DFT results

1. amorphous In-Ga oxide (In:Ga = 1:5), Ga atom (bonded to 4 O; 3.78 Å from the defect) at an O vacancy holding one H (charge -1; as H on metal; the missing O was bonded to 1 In and 2 Ga; nearest metals Ga at 1.6 Å, In at 1.7 Å, Ga at 2.2 Å, Ga at 3.3 Å and In at 3.4 Å): DFT-r2SCAN (remark: not checked against measurements; a learned potential made the glass; metals trap two of the electrons, and in HSE06 such forms are almost never as stable as charge +1; includes a lasting rearrangement of the glass; without the cell's charged background, about 0.2 eV higher per unit of positive charge; with the core hole its sign may differ) initial-state Ga 1s binding-energy shift (relative to its element's mean in the defect-free film) 0.03 eV, initial-state Ga 1s binding-energy shift (relative to the same atom without the defect) 0.21 eV